Simulation summary

tetragonal NbCa2O4 (No. 139); DFT (PBEsol); volume: 13.3 Å³/atom